Calculated properties

formula; symmetry; system; theory; remark; (+/-) level relative to the valence band maximum [eV]; (+/-) level's depth below the conduction band minimum [eV]
AsOYZn; No. 129; Hᵢ center; r2SCAN with HSE06 band edges; -; 0.58; 1.22
AgCdInSe₃; No. 8; V_In center; HSE; further charges may be stable; 0.35; 0.39